Calculated properties

1. pristine (100) surface of TiN, reaction Ru(chd)(CO)3 → C9H7O3Ru* + H* (by C-H scission, with the H going to the surface's N; Ru(chd)(CO)3 = tricarbonyl(1,3-cyclohexadiene)ruthenium), in-plane cell area 1.16 nm²: r2SCAN+rVV10 Bader charge on the reacting Ti atom in the transition state 1.90 e, Bader charge on the reacting N atom in the transition state -1.71 e, Bader charge on the reacting C atom in the transition state -0.52 e, Bader charge on the reacting H atom in the transition state 0.34 e